{"compound": "COOH adsorbed on Ru(0001) precovered with 0.6 cymene per nm²", "system": "1.59 nm² cell, cymene: p-cymene", "method": "RPBE//rev-vdW-DF2", "remark": "the same calculation in rev-vdW-DF2 missed its lab check on clean surfaces; the clean surface's cell may differ in width", "change in adsorption energy relative to the clean surface (positive = weaker binding) [eV]": -0.04}
{"compound": "clean (110)-oriented InP surface", "system": "surface In atom (bonded to 3 P, and to N of the adsorbate; 0.3 Å below the adsorbate-free surface's top heavy atom) beside intact adsorbed HfCp(NMe2)3, areal coverage of 0.68 per square nanometer", "method": "PBEsol ΔSCF on r²SCAN+rVV10 geometries", "remark": "its lab check passed, but had no case like this; its calibration, in a metal, may not carry over", "In 3d5/2 binding energy (referenced to the vacuum level of the adsorbate-free surface, calibrated to one measured line) [eV]": 449.01}